Computed values

Crystal; Symmetry; Theory; Result
RhNi5Ti6; C2/m; r2SCAN; "states at the Fermi level per eV per atom of its element (Ti 3d) 1.21; states at the Fermi level per eV per atom of its element (Ni 3d) 0.56; states at the Fermi level per eV per atom of its element (Rh 4d) 0.27"
Pt3IrLa2Sb4; P-4m2; r2SCAN; "states at the Fermi level per eV per atom of its element (La 5d) 0.43; states at the Fermi level per eV per atom of its element (La 4f) 0.074; states at the Fermi level per eV per atom of its element (Ir 5d) 0.80; states at the Fermi level per eV per atom of its element (Pt 5d) 0.20; states at the Fermi level per eV per atom of its element (Sb 5s) 0.042; states at the Fermi level per eV per atom of its element (Sb 5p) 0.23"
Ti4Mo2C3S3; C2/c; r2SCAN; "states at the Fermi level per eV per atom of its element (Ti 3d) 0.50; states at the Fermi level per eV per atom of its element (Mo 4d) 0.62; states at the Fermi level per eV per atom of its element (C 2p) 0.054; states at the Fermi level per eV per atom of its element (S 3p) 0.084"
ordered Ba0.5Sr0.5AuP; P-3m1; r2SCAN; "states at the Fermi level per eV per atom of its element (Ba 5d) 0.20; states at the Fermi level per eV per atom of its element (Sr 4d) 0.069; states at the Fermi level per eV per atom of its element (Au 5d) 0.013; states at the Fermi level per eV per atom of its element (P 3p) 0.038"